Computed values

Within rev-vdW-DF2, adsorbed HCO on Ir(111) bearing 1.9 preadsorbed 1,1,1,5,5,5-hexafluoroacetylacetonate (hfac) groups per nm² (1.61 nm² cell, hfac: hexafluoroacetylacetonate) (remark: this method missed its lab check on clean surfaces) is found to have a formation energy relative to CH4(g), H2O(g) and H2(g) of 1.21 eV.
Within DFT-r2SCAN, Hf on Si's site near the interface of SiO2 on Si(001) (model 3) (1.7 Å into the amorphous SiO2 from interface 2, at a site bonded to 4 O, Fermi level at the VBM of Si, against hcp Hf and Si) (remark: one site in one model; not checked against measurements) is found to have a defect formation energy E_f for q = 0 of -1.20 eV.
interstitial O near the interface of amorphous Al2O3 on amorphous SiO2 (0.9 Å into the amorphous Al2O3 from interface 2, bonded to 4 Al at charge +2, bonded to 4 Al at charge -2, Fermi level at the VBM of amorphous Al2O3, against O2 molecules) was studied in DFT-r2SCAN (remark: one site in one model; the defect moves or rebonds away from this site; not checked against measurements), where its defect formation energy E_f for q = 0 equals 0.85 eV and its defect formation energy E_f for q = -2 equals 1.92 eV.
SiH2I/NbSi2(10-12) (Si termination, N(CH3)2 precoverage 3.9 nm⁻²) (cell cross-section 1.53 nm^2) was studied in optB88-vdW//rev-vdW-DF2 (remark: the same calculation in rev-vdW-DF2 missed its lab check on clean surfaces; the layer rearranges into a higher form than its reference, and a lower one may exist), where its formation energy relative to SiH4(g), HI(g) and H2(g) equals -1.25 eV.
Within r2SCAN+rVV10//rev-vdW-DF2, the H adatom on I-precovered, Si-terminated Mo3Si(110) (6.7 I/nm²) (cell cross-section 1.35 nm^2) (remark: the same calculation in rev-vdW-DF2 missed its lab check on clean surfaces) is found to have a formation energy referenced to gas-phase H2 of -0.09 eV and a ΔE_ads relative to the clean surface (positive = weaker adsorption) of 0.05 eV.
Within HISS, H_i in the interface region of HfO2 on Ga-terminated GaAs(001) (4.4 Å into the amorphous HfO2 from interface 2, the lower cation-terminated (001) face of GaAs against HfO2, bonded to 1 O at charge +1, bonded to 2 Hf at charge -1, Fermi level at the VBM of GaAs, against H2 molecules) (remark: one site in one model; includes a wider rearrangement of the stack; not checked against measurements) is found to have a defect formation energy E_f for q = +1 of -2.20 eV.
Within DFT-HSE06, carbon on the silicon site near the interface of nitrided SiO2 on 4H-SiC(11-20) (3.7 Å into the 4H-SiC from interface 1, at a site bonded to 4 C, Fermi level at the VBM of 4H-SiC, against graphite and Si) (remark: one site in one model; not checked against measurements) is found to have a defect formation energy E_f for q = +1 of 4.02 eV, a defect formation energy E_f for q = 0 of 4.13 eV, a defect formation energy E_f for q = -1 of 7.31 eV and a defect formation energy E_f for q = -2 of 10.70 eV.
a Si vacancy near the interface of SiO2 on relaxed Si0.75Ge0.25(001) (7.9 Å into the Si0.75Ge0.25 from interface 1, at a site bonded to 1 Ge + 3 Si, Fermi level at the VBM of Si0.75Ge0.25, against Si) was studied in DFT-HSE06 (remark: one site in one model; not checked against measurements), where its defect formation energy E_f for q = +2 equals 4.27 eV, its defect formation energy E_f for q = +1 equals 3.97 eV, its defect formation energy E_f for q = 0 equals 3.93 eV and its defect formation energy E_f for q = -2 equals 5.07 eV.
atomic H adsorbed on Si-terminated C54-TiSi2(111) precovered with 13.9 H per nm² (cell cross-section 1.36 nm^2) was studied in RPBE//rev-vdW-DF2 (remark: the same calculation in rev-vdW-DF2 missed its lab check on clean surfaces; the surface itself rearranges; may include a further rebuilding of the surface), where its formation energy referenced to gas-phase H2 equals 0.02 eV and its ΔE_ads relative to the clean surface (positive = weaker adsorption) equals 0.15 eV.
Within RPBE//rev-vdW-DF2, Pt(CH3)3Cp adsorbed on Si-terminated PtSi(011) (axes b < a < c) precovered with 5.7 Cl per nm² (cell cross-section 1.58 nm^2) (remark: the same calculation in rev-vdW-DF2 missed its lab check on clean surfaces) is found to have a formation energy (against Pt(CH3)3Cp(g)) of 0.26 eV.
near-interface O interstitial in GeO2/Ge(001) (3.8 Å into the Ge from interface 1, bonded to 2 Ge at charge 0, Fermi level at the VBM of Ge, against O2 molecules) was studied in HISS (remark: one site in one model; not converged with the cell's size; not checked against measurements), where its defect formation energy E_f for q = 0 equals -1.76 eV.
interstitial O near the interface of orthorhombic Hf0.5Zr0.5O2(100) on amorphous SiO2 (0.8 Å into the amorphous SiO2 from interface 2, bonded to 1 O + 1 Si at charge +2, bonded to 1 Hf + 2 Si at charge -2, Fermi level at the VBM of orthorhombic Hf0.5Zr0.5O2, against O2 molecules) was studied in DFT-HSE06 (remark: one site in one model; not converged with the cell's size; not checked against measurements), where its defect formation energy E_f for q = -2 equals 6.15 eV.
SiI2N(CH3)2 adsorbed on Si-terminated Mo5Si3(110) was studied in r2SCAN+rVV10//rev-vdW-DF2 (remark: the same calculation in rev-vdW-DF2 missed its lab check; some starts fell apart, so it may be short-lived), where its formation energy with respect to gaseous CH4, NH3, SiH4, HI and H2 equals -1.46 eV.
N substituting for O near the a-Al2O3/a-InGaZnO4 interface (6.6 Å into the amorphous InGaZnO4 from interface 2, at a site bonded to 2 Ga + 1 In + 1 Zn, Fermi level at the VBM of amorphous InGaZnO4, against N2 molecules and O2 molecules) was studied in HISS (remark: one site in one model; not checked against measurements), where its defect formation energy E_f for q = 0 equals 4.99 eV.
Within HISS, an As vacancy in the interface region of Al2O3 on As-terminated GaAs(001) (3.6 Å into the GaAs from interface 1, the upper As-terminated (001) face of GaAs against Al2O3, at a site bonded to 4 Ga, Fermi level at the VBM of GaAs, against grey As) (remark: one site in one model; not checked against measurements) is found to have a defect formation energy E_f for q = +3 of 2.46 eV and a defect formation energy E_f for q = +2 of 2.90 eV.
Within RPBE//rev-vdW-DF2, CF2C(O)CHC(CF3)O adsorbed on Al/Cu-terminated θ-CuAl2 (101) slab (remark: the same calculation in rev-vdW-DF2 missed its lab check) is found to have an E_f (vs. H2O(g), CH4(g), HF(g), H2(g)) of 10.46 eV.